[r2SCAN] Sr2Zn2As3 (#12), substitutional Al impurity at the Zn site (site 1 of 2), 1-in-12 replacement: computed widest gap near the Fermi level = 0.261 eV, computed gap between filled and empty levels = 0.000 eV
[PBEsol] ZnIn2GeN4(100) (#121), 4.8 Å thick film: surface energy = 2.43 J/m²
[PET-MAD-S 1.6 (machine-learned potential)] SrMgAgZn(11-20) (#160), 4.7 Å thick film: surface energy = 0.70 J/m²
[GAM] BaMgAg2In(100) (#119), 6.8 Å thick film (remark: doubtful): density of states within about 0.2 eV of the Fermi level = 0.516 states/eV per atom
[r2SCAN] Al2O3 (#60): lattice constant a = 7.018 Å, lattice constant b = 4.798 Å, lattice constant c = 4.939 Å
[HSE06] YNb2Ru3 (P4/mmm), (110) surface, 4.4 Å film: computed band gap = 0.00 eV
[SevenNet-l3i5 (machine-learned potential)] K2NaNbO4 (#82): lowest optical phonon at the zone centre (negative if imaginary) = 91.85 cm⁻¹
[r2SCAN] ScPt9Sn2 (#123), neutral Pt-site vacancy (site 4 of 4), 24-atom host supercell: mean outward shift of the defect site's first shell of neighbours = -0.036 Å, largest shift of a host atom = 0.120 Å
[WC] ScZrSi(100) (#129), 4.0 Å thick film: density of states within about 0.2 eV of the Fermi level = 1.485 states/eV per atom
[EV93] LiCrSe2, (11-20) film, about 7 Å thick ({110} on the underlying cubic axes): computed band gap = 0.00 eV
[PBE0-1/3] MgAc2O4 (I4/mmm), neutral O vacancy (next to 2 Mg), 35-atom cell: computed widest gap near the Fermi level = 3.344 eV, computed gap between filled and empty levels = 2.081 eV
[PBEsol] Ga2Sn2Bi (I4/mmm), neutral Ga vacancy, 25-atom cell, from the pure elements: formation energy = 0.41 eV
[r2SCAN] TiIr2RhAl4 (#166), substitutional Ge impurity at the Al site (8-fold site), 1-in-16 replacement (remark: not the ground state): substitution energy = 1.17 eV
[PBEsol+DMFT] AgCuO2 (#194), neutral O-site vacancy, 32-atom host supercell: largest lasting moment of a d shell in the paramagnet = 0.725 μB, largest instantaneous moment of a d shell = 1.027 μB
[HLE17] ordered Mg0.5Cd0.5S(100) (#115), 6.1 Å thick film: electron affinity = 4.21 eV
[SOGGA11] Ca2PdCuAl4 (#38), neutral Ca-site vacancy (next to 10 Al and 3 Pd), 32-atom host supercell: density of states within about 0.4 eV of the Fermi level = 0.410 states/eV per atom
[r2SCAN] Ba2Ag3Sn5 (#21), substitutional Y impurity at the Ba site, 1-in-6 replacement: density of states within about 0.4 eV of the Fermi level = 0.367 states/eV per atom
[rev-vdW-DF2] La4InTe3 (#139), substitutional Zn impurity at the In site, 1-in-4 replacement (remark: doubtful: it includes the strain energy of another functional's geometry): substitution energy = 0.65 eV
[HSE06] ZrTi2V2N5 (I4/mmm), (001) surface, 10.6 Å film: computed band gap = 0.00 eV
[r2SCAN] Ca2IrPtSn4 (#38): elastic Debye temperature = 248.2 K
[r2SCAN] Hf2S3Se, Te substituting for Se in a sheet, 1 in 6: substitution energy = 0.93 eV
[vdW-DF] BaV2F12 (#1), two-dimensional crystal, 1 ML: electron affinity = 6.78 eV
[PBEsol] alpha-Ga2O3 (R-3c), (0001) surface, 4.5 Å film: electron affinity = 3.81 eV; vs experiment: Ga2O3 (β): electron affinity 4 eV (bulk)
[r²SCAN+rVV10] Ga6AlP3As4 (#8), substitutional Cd impurity at the Ga site (site 3 of 6), 1-in-18 replacement (remark: doubtful): computed widest gap near the Fermi level = 0.815 eV
[r²SCAN+rVV10] CoGa2 (#63): volume = 13.3 Å³ per atom
[HISS] MgVI4 (#10), two-dimensional crystal, 2-layer (remark: doubtful): hole mass (harmonic mean over directions) = 0.986 m_e
[HISS] ZrCu2In, thin film exposing the (110) face, thickness ≈ 9 Å, Co substituted for the outermost Cu: computed band gap = 0.00 eV
[rVV10] ZrSnSe4 (Cmc21), sheet, 3 layers: ionization energy = 5.03 eV
[r²SCAN+D3(BJ)] Pd2GeO6 (#12), two-dimensional crystal, 1 ML: electron effective mass = 1.51 electron masses
[r²SCAN+D3(BJ)] SbSeCl (#156), two-dimensional crystal, 3-layer: cleavage energy = 0.34 J/m²
[r2SCAN] B20 CoSi (P213), Mo substituting for Co, 1 in 16: computed gap between filled and empty levels = 0.000 eV
[HSE06] Mg2Sc2Cu(110) (#139), 6.9 Å thick film: computed band gap = 0.00 eV